Simulation summary

r²SCAN predicts that Cs₂Ba₂HfNb₂O₁₀ (Fmm2, No. 42) has a share of the equilibrium shape on its main form of face of 81 % and a flatness of the equilibrium shape of 7.81. r²SCAN gives KZr4O2N3 (R-3m) a share of the equilibrium shape on its main form of face of 55 %, an elongation of the equilibrium shape of 1, a sphericity of the equilibrium shape of 0.71 and a formation energy of a 5 nm particle of -2.143 eV per atom. r²SCAN predicts that Sc₆Mg₂B₈F (P-3m1, No. 164) has a share of the equilibrium shape on its main form of face of 70 % and an elongation of the equilibrium shape of 1. r²SCAN gives vanadium(V) oxide (V₂O₅) (P4₂/mbc, No. 135) (remark: with most of the surface rearranged) a share of the equilibrium shape on its main form of face of 72 % and a flatness of the equilibrium shape of 1. r2SCAN+rVV10 gives KHf₄N₅ (R-3m, No. 166) a share of the equilibrium shape on its main form of face of 47 %, an elongation of the equilibrium shape of 1, a sphericity of the equilibrium shape of 0.75 and a formation energy of a 5 nm particle of -1.636 eV per atom. r²SCAN gives CsLa₄Ta₅W₃O₂₈ (P1, No. 1) a share of the equilibrium shape on its main form of face of 75 %. r²SCAN predicts that Sc₃₇Si₃₀S₇ (Amm2, No. 38) has a share of the equilibrium shape on its main form of face of 66 % and an elongation of the equilibrium shape of 1.14. r²SCAN gives PbHf₆Ta₂Sb₄S₂₄ (P-31m, No. 162) a share of the equilibrium shape on its main form of face of 69 %, a flatness of the equilibrium shape of 6.14, an elongation of the equilibrium shape of 1 and a formation energy of a 5 nm particle of -1.116 eV per atom.